Computed values

Compound  Space group  Case  Method  Remark  Electron affinity (EA) [eV]
geikielite (MgO3Ti)  -  (0001) surface plane, 4.6 Å film  DFT (r2SCAN)  -  1.25
HgMg3STe3  No. 156  (11-20) surface plane, 6.7 Å film  PW91  -  3.18
3R-MoSe2  R3m  sheet, 2 layers  DFT (r2SCAN)  doubtful  3.95
bismuth niobium carbide (BiNbC2)  No. 160  nanosheet, 1 layer  PBE+D3(BJ)  doubtful  4.88